| Crystal | Space group | System | Theory | Remark | Result |
|---|---|---|---|---|---|
| Ca2Ir3As4 | P4mm | +1.5% uniaxial strain along [001], other dimensions held | DFT (PBEsol) | - | strain energy 1.684 meV atom⁻¹; longitudinal stress in uniaxial tension (+) or compression (−) 1.993 GPa |
| α-Li3N | - | (0001)-plane biaxial strain: +2%, cell clamped out of plane | PET-OMAD-S (machine-learned potential) | - | strain energy 3.890 meV atom⁻¹; mean in-plane normal stress in the tension-positive convention 2.788 GPa |
| Pb2ZrSnO6 | Pm, No. 6 | (001)-plane biaxial strain: +0.75% | r2SCAN meta-GGA | - | strain energy 1.038 meV atom⁻¹; mean in-plane normal stress in the tension-positive convention 1.808 GPa |
| TlInB2O6 | R-3 | -3% biaxial strain in the (11-20) plane, other dimensions held | r2SCAN meta-GGA | doubtful | strain energy 24.34 meV atom⁻¹ |
| In4Al3NAs6 | R3m | +1.5% biaxial strain in the (0001) plane | r2SCAN meta-GGA | - | strain energy 4.673 meV atom⁻¹; mean in-plane normal stress in the tension-positive convention 2.086 GPa |
| CHN5O3 | Cc, No. 9 | uniaxial strain ∥ [001]: -1.6% | r2SCAN+D3(BJ) | - | strain energy 0.149 meV atom⁻¹; longitudinal stress in uniaxial tension (+) or compression (−) -0.274 GPa |
| Bi2TeI | R-3m | -0.8% biaxial strain in the (0001) plane | DFT-LDA | - | strain energy 0.698 meV atom⁻¹; mean in-plane normal stress in the tension-positive convention -0.415 GPa |
| CuGaTeS | Cc, No. 9 | (001)-plane biaxial strain: -2% | r2SCAN meta-GGA | - | strain energy 5.033 meV atom⁻¹; mean in-plane normal stress in the tension-positive convention -1.777 GPa |
| LiScPdGe | P-43m, No. 215 | (111)-plane biaxial strain: -0.5% | PET-MAD-S 1.6 (machine-learned potential) | - | strain energy 0.475 meV atom⁻¹; mean in-plane normal stress in the tension-positive convention -0.922 GPa |
| Hf2NbS3Te3 | P3m1 | -3% biaxial strain in the (0001) plane | rev-vdW-DF2 | doubtful | strain energy 17.83 meV atom⁻¹ |
| Ba3Y4O9 | R3 | -1.2% biaxial strain in the (0001) plane | PET-MAD-S 1.6 (machine-learned potential) | doubtful | strain energy 3.526 meV atom⁻¹; mean in-plane normal stress in the tension-positive convention -2.822 GPa |
| BaCaPb | Pnma, No. 62 | (100)-plane biaxial strain: -0.5% | DFT (PBEsol) | - | strain energy 0.400 meV atom⁻¹; mean in-plane normal stress in the tension-positive convention -0.280 GPa |
| ordered In0.625Ga0.375Se | P3m1, No. 156 | uniaxial strain ∥ [11-20]: +2% | r2SCAN+D3(BJ) | - | strain energy 2.283 meV atom⁻¹; longitudinal stress in uniaxial tension (+) or compression (−) 1.329 GPa |
| NaLaZr2O6 | R3, No. 146 | uniaxial strain ∥ [1-100]: -1.5% | PET-MAD-S 1.6 (machine-learned potential) | - | strain energy 1.796 meV atom⁻¹; longitudinal stress in uniaxial tension (+) or compression (−) -2.886 GPa |
| Tl2Ni3Se4 | Fmmm, No. 69 | +3.6% [010]/[100] shear strain | SevenNet-0 (machine-learned potential) | doubtful: it relaxed to a cell whose proportions differ from the given one's by over 8% | strain energy 0.258 meV atom⁻¹; shearing stress 0.107 GPa |
| Ba2CuAgSb2 | P-6m2, No. 187 | uniaxial strain ∥ [11-20]: -2% | N12 | - | strain energy 3.035 meV atom⁻¹; longitudinal stress in uniaxial tension (+) or compression (−) -1.672 GPa |
| InVO4 | I41/a, No. 88 | +3% [100]/[001] shear strain | DFT (PBEsol) | - | strain energy 0.909 meV atom⁻¹; shearing stress 0.900 GPa |
| LaOsAl4 | Pmma, No. 51 | (010)-plane biaxial strain: +1.2% | r2SCAN meta-GGA | doubtful | strain energy 2.679 meV atom⁻¹ |
| Sn3S | Pmm2, No. 25 | (001)-plane biaxial strain: +3% | PET-OMAD-S (machine-learned potential) | - | strain energy 13.29 meV atom⁻¹; mean in-plane normal stress in the tension-positive convention 2.675 GPa |
| BaLuP2O8 | P-3m1, No. 164 | (0001)-plane biaxial strain: -2% | PET-OMAD-S (machine-learned potential) | - | strain energy 5.030 meV atom⁻¹; mean in-plane normal stress in the tension-positive convention -2.679 GPa |
| In2GaAlO6 | Cm, No. 8 | (010)-plane biaxial strain: -0.5% | DFT (PBEsol) | - | strain energy 0.654 meV atom⁻¹; mean in-plane normal stress in the tension-positive convention -1.498 GPa |
| Hf2SnGeO8 | I-4m2, No. 119 | +1.5% [110]/[001] shear strain | DFT (PBEsol) | - | strain energy 0.556 meV atom⁻¹; shearing stress 0.983 GPa |
| TiSi4C5 | R3m | +1% uniaxial strain along [1-100] | PET-OMat-S (machine-learned potential) | - | strain energy 1.229 meV atom⁻¹; longitudinal stress in uniaxial tension (+) or compression (−) 3.626 GPa |
| Cu3Ag3In2 | R-3m, No. 166 | (10-10)-plane biaxial strain: -1.5% | DFT (PBEsol) | doubtful | strain energy 2.766 meV atom⁻¹ |
| FeRuPt4Ni4 | P4mm, No. 99 | (110)-plane biaxial strain: +0.75% | HSE06 hybrid DFT | doubtful | strain energy -0.251 meV atom⁻¹; mean in-plane normal stress in the tension-positive convention 1.197 GPa |
| FeNi5 | Cmmm, No. 65 | uniaxial strain ∥ [001]: +4.5% | PET-OMat-S (machine-learned potential) | - | strain energy 11.36 meV atom⁻¹; longitudinal stress in uniaxial tension (+) or compression (−) 7.702 GPa |
| Sn4Se3SC4N4F4 | Pm, No. 6 | (001)-plane biaxial strain: -1.5% | rev-vdW-DF2 | - | strain energy 1.169 meV atom⁻¹; mean in-plane normal stress in the tension-positive convention -0.563 GPa |
| Fe13Ge3 | Pm-3m, No. 221 | uniaxial strain ∥ [111]: -1.5% | PET-OMat-S (machine-learned potential) | - | strain energy 2.275 meV atom⁻¹; longitudinal stress in uniaxial tension (+) or compression (−) -4.332 GPa |
| Sn6S5 | C2/m, No. 12 | uniaxial strain ∥ [001]: +1.6% | CHGNet 0.3.0 (machine-learned potential) | doubtful: it relaxed to a cell whose proportions differ from the given one's by over 8% | strain energy 0.039 meV atom⁻¹; longitudinal stress in uniaxial tension (+) or compression (−) 0.031 GPa |
| Pt5Cu2Al7 | Cmmm, No. 65 | (001)-plane biaxial strain: -0.8% | DFT (PBEsol) | doubtful | strain energy 1.088 meV atom⁻¹ |
| MgB4 | Pnma | +2.4% biaxial strain in the (001) plane | PET-OMat-S (machine-learned potential) | - | strain energy 9.101 meV atom⁻¹; mean in-plane normal stress in the tension-positive convention 6.711 GPa |
| Ba3BiAs4 | Immm, No. 71 | uniaxial strain ∥ [001]: +2.25% | DFT (PBEsol) | - | strain energy 2.142 meV atom⁻¹; longitudinal stress in uniaxial tension (+) or compression (−) 0.987 GPa |